DFT results

Within HISS, C on Si's site near the interface of SiO2 on 4H-SiC(1-100) (1.1 Å into the 4H-SiC from interface 1, at a site bonded to 3 C + 1 O) (remark: one site in one model; shallow levels aren't counted; includes a wider rearrangement of the stack; its rebonding leaves an atom further out short of a bond) is found to have a thermodynamically stable charge state with EF at the 4H-SiC valence band maximum of 2 e and a thermodynamically stable charge state with the Fermi level at the 4H-SiC CBM of 0.00 e.
A Ga atom (bonded to 4 O; 2.81 Å from the defect) at interstitial H (charge -1; as H on metal; nearest metals Zn at 1.7 Å, Zn at 1.7 Å, Zn at 2.8 Å, Ga at 2.8 Å and Zn at 3.1 Å) in amorphous Ga-Zn oxide (Ga:Zn = 1:2) was studied in HSE06 on r²SCAN geometries (remark: such values missed their lab check; a learned potential made the glass; usually not the lowest form at this charge), where its nuclear quadrupole coupling constant C_Q of ⁷¹Ga equals 30.7 MHz.
the aqueous conversion of [MoO3(C2H3O2)(C2H4O2)]⁻ (octahedral, singlet, ligand bound by 3 carboxyl O, protonated at carboxyl O) to [MoO2(C2H3O2)2(OH)]⁻ (octahedral, singlet, ligand bound by 3 carboxyl O) (balanced by liquid water; ligand, in any protonation state: acetate) was studied in ωB97M-V/SMD//B3LYP-D4 with 12 explicit outer waters and a learned potential's vibrations (remark: not checked against measurements; unsure by about 10 kJ/mol), where its ΔG⦵ at 25 °C equals 28.0 kJ mol⁻¹.
Within r²SCAN on HSE06 geometries, Tc on Si's site in diamond cubic Si (Fd-3m) (charge 0, spin 1/2, about D2d symmetry, nucleus: Tc with 4 Si at 2.37 Å, part of the defect and with the most spin) (remark: not checked against measurements) is found to have a quadrupole coupling eQVzz/h of ⁹⁹Tc of -28.8 MHz.
Within HSE06 on r²SCAN geometries, an In atom (bonded to 6 O; 2.93 Å from the defect) at an O vacancy holding two H (charge +2; as one H on metal and a hydroxyl; the missing O was bonded to 3 In and 1 Ga; nearest metals In at 2.2 Å, In at 2.2 Å, In at 2.3 Å, Ga at 2.4 Å and In at 3.1 Å) in a-InGaZnO (In:Ga:Zn = 4:1:1) (remark: such values missed their lab check, which had only other elements; a learned potential made the glass) is found to have a ¹¹⁵In C_Q of 230 MHz.
a single molybdenum adatom on two pseudomorphic layers of Ta on Mo(110) was studied in PBEsol (remark: the same calculation in r2SCAN+rVV10 missed its lab check on metal adatoms; the added element's arrangement is assumed), where its E_ads (vs. isolated atom, negative = bound) equals -5.359 eV.
CaPd2P2 (I4/mmm, tetragonal) was studied in TASK (remark: not checked against measurements), where its SF, summed over both spins equals 23.0 Å⁻², its ⟨vF⟩ equals 7.43 ×10⁵ m/s and its N(EF) equals 0.326 states/(eV atom).
the first intermediate in the aqueous cleavage of the Al-N bond of Al(OH)2(H2O)-NHAl(OH)2(H2O) (a cluster model of AlN) by two HF (3 further explicit waters, etchant at 1 mol/L, its parts already together, a path on which the metal first binds the new group; at this point: with the bond whole and a new group other than water on the metal) was studied in ωB97M-V/SMD//B3LYP-D4, where its WBI of the Al–N bond to the leaving group equals 0.44, its IAO partial charge of the central Al equals 1.54 e, its leaving N atom charge (IAO) equals -1.06 e and its Wiberg bond index (WBI) for the new Al-F bond equals 0.54.
the electron-induced heterolytic cleavage WClBr3 → WClBr2⁺ + Br⁻ in the gas phase was studied in PBE0-D3(BJ)//ωB97X-D3(BJ) (remark: not checked against measurements; a ground state's spin is unsure), where its reaction threshold energy from thermochemistry at 0 K equals 8.06 eV.
V_{Rh} in Rh2Si (Pnma, orthorhombic) (Rh 4c site with nearest-neighbor Si at 2.47 Å) was studied in LAK + defect scattering theory (remark: not checked against measurements), where its orientationally averaged specific residual resistivity (dilute limit) equals 35.0 μΩ cm per at.%.
Within r2SCAN, the C_{Si}–Ga_{Si} center in α-quartz silicon dioxide (P3_221, trigonal) (charge -1, C1 symmetry, local vibrational mode: the 2nd highest of 5, in a phonon gap) is found to have a proportion of the vibrational mode's kinetic energy localised on the carbon of the defect of 0.51, a fraction of the mode's kinetic energy on one O atom 1.42 Å from the defect C atom of 0.12, a fraction of the mode's kinetic energy on one O atom 1.43 Å from the defect C atom of 0.11, a fraction of the mode's kinetic energy on a nearby Si atom (larger contribution of 2 such atoms) of 0.04, a fraction of the mode's kinetic energy on one O atom 1.33 Å from the defect C atom of 0.03 and a squared amplitude of the normalized mass-weighted eigenvector on a nearby Si atom (smaller value of 2 such atoms) of 0.02.
Within r²SCAN + transition-state theory, an O vacancy in amorphous InGaZnO4 (cooled at 3 K/ps) (mean over samples) (remark: a learned potential made the glass; not checked against measurements) is found to have an activation energy of the defect's diffusivity at charge +2, 100 to 400 °C of 1.50 eV.
Within HSE06 on r²SCAN geometries, amorphous ZrSiO4 with one added K atom (Fermi energy at midgap) (remark: not checked against measurements; a learned potential made the glass) is found to have a stable charge state q of 1 e.
Within transition-state theory on optB88-vdW//r²SCAN+rVV10 (no better than guessing on published processes), the initial uptake of tricarbonyl(trimethylenemethane)ruthenium after the inhibitor butylphosphonic acid (100 Pa; a layer with a one-molecule gap in each cell wherever it stays) on TiSi2(001) (C54, bare) vs. SiO2 (amorphous, 4.1 OH/nm²) (at 10 Pa precursor) (remark: r2SCAN+rVV10 missed its lab check on sticking probabilities; first steps on ideal surfaces, not a film's selectivity; one patch of a glass that a learned potential made; the reference surface relaxed to a lower form; the slab has a lower form; this approach missed its lab check on selectivity; uptake on SiO2 may be too high; uptake on TiSi2(001) is rough) is found to have a log₁₀ of the uptake selectivity ratio, TiSi2(001) over SiO2, at 150 °C of -2.3 and a log₁₀ of the uptake selectivity ratio, TiSi2(001) over SiO2, at 250 °C of -1.9.
Within r2SCAN, Hf_{Al} in Al3Hf (I4/mmm, tetragonal) (Al site (2b) in the TiAl3-type structure) is found to have a relaxation volume in a 256-site supercell of 8.1 Å^3, a separation between the defect atom and its nearest Hf neighbour of 2.89 angstrom and a Bader net charge of the hafnium atom forming the defect of 0.52 e.
Cl interstitial in amorphous In-Ga-Zn-O (In:Ga:Zn = 4:2:3) (at a site where it rests at charge -1 as a chloride ion, with Cl bonded to Zn at 2.62 Å, In at 2.67 Å, Zn at 2.76 Å, In at 2.81 Å, In at 2.97 Å, Fermi level at the conduction band minimum, against ½Cl2) was studied in HSE06 (relaxed in HSE06) (remark: a learned potential made the glass; not checked against measurements; one site in one model), where its E_form, charge state -1 equals -1.27 eV.